DFT results

trigonal ordered Si₀.₅Sn₀.₅ (No. 156) / HSEsol / computed smallest valence-to-conduction band gap at the same k-point 0.934 eV
SnSSe (Cc) / PBE+D3(BJ) / ΔH_f -0.3 eV/atom
hexagonal ordered In₀.₅Ga₀.₅Se₀.₅Te₀.₅ (No. 186) / r2SCAN+D3(BJ) / hole conductivity effective mass (directional harmonic mean) 0.243 m_0
rhombohedral CNV₂ (No. 166) / PBEsol / D(E) averaged from about 0.2 eV below to about 0.2 eV above E_F 0.563 states/eV per atom / average v_F 3.794 10⁵ m/s
trigonal zirconium vanadium nitride (ZrVN₂) (No. 164), -1.5% biaxial strain parallel to (0001) / LDA / D(E) averaged from about 0.2 eV below to about 0.2 eV above E_F 0.659 states/eV per atom / average v_F 3.337 10⁵ m/s
copper lead oxide (CuPbO₂), 2D sheet / PBE / wavenumber of the lowest-lying optical phonon at the Brillouin zone centre (negative if imaginary) 132.9 cm-1
CuAu-type BiNa, pressurized to 1.5 GPa / r²SCAN (remark: without LO-TO splitting) / highest phonon wavenumber at q = 0 (without LO–TO splitting) 180 cm-1
rhombohedral C₇Si₆Sn (No. 160), +1% biaxial strain parallel to (0001) / r²SCAN / lattice strain perpendicular to the (0001) planes -0.205 %
half-Heusler MgAuSn (F-43m) / SCAN / D(E) averaged from about 0.2 eV below to about 0.2 eV above E_F 0.326 states/eV per atom / average v_F 10.50 10⁵ m/s
orthorhombic MnFe₃Co₂Ni₂ intermetallic (No. 69), +1% biaxial strain parallel to (001) / PET-OMat-S (machine-learned potential) / energy relative to the unstrained structure 1.938 meV atom⁻¹ / direction-averaged in-plane stress σ_ip (positive for tension) 2.671 GPa
orthorhombic barium indium niobate (Ba₂InNbO₆) (No. 38) / PBE (remark: doubtful) / hole conductivity effective mass (directional harmonic mean) 0.671 m_0
cubic perovskite rubidium germanium iodide, lattice fixed to that of CsGeI₃ / PBEsol (remark: doubtful: the gap is so narrow that the bands may be inverted) / average electron effective mass 0.06 m_0
trigonal ordered Mg₀.₂₅Zn₀.₇₅O (No. 156), -3% uniaxial deformation along [0001], cell otherwise fixed / SevenNet-0 (machine-learned potential) / energy relative to the unstrained structure 6.780 meV atom⁻¹ / uniaxial stress σ (positive in tension) -5.813 GPa
orthorhombic hafnium tin oxide (HfSnO₄) (No. 65), uniaxial strain ε = +2% along [100] / GW (G₀W₀@PBE) / computed smallest valence-to-conduction band gap at the same k-point 3.528 eV
tetragonal Co₂Pd intermetallic (No. 140) / EAM (force field) / volume 14 Å³ per atom
tetragonal ordered Ba₀.₅Ca₀.₅CrO₃ (No. 123) / r²SCAN (remark: not the ground state) / net magnetization 0.4 Bohr magnetons per atom